Crystal  Symmetry  Theory  Result
ZrScP4 (zirconium scandium phosphide)  #191  r²SCAN  crystal density 4.358 g/cc; avg. NN distance rNN 2.536 Å; a-axis length 4.064 Å; lattice parameter c 6.928 Å; ⟨d⟩ from the P site to its 3 NNs 2.346 Å
Nb4Pb4BiSb3  I4mm  r²SCAN  crystal density 10.40 g/cc; avg. NN distance rNN 2.927 Å; a-axis length 5.759 Å; lattice parameter c 17.09 Å; ⟨d⟩ from the Pb site to its 8 NNs 2.967 Å
K4MgAsP  R3m  r²SCAN  crystal density 1.802 g/cc; avg. NN distance rNN 2.941 Å; a-axis length 5.780 Å; lattice parameter c 27.38 Å; ⟨d⟩ from the Mg site to its 2 NNs 2.416 Å
Cu2HgSe2SiTe2  #40  r²SCAN  crystal density 6.291 g/cc; avg. NN distance rNN 2.467 Å; a-axis length 8.248 Å; b-axis lattice constant 8.404 Å; lattice parameter c 11.71 Å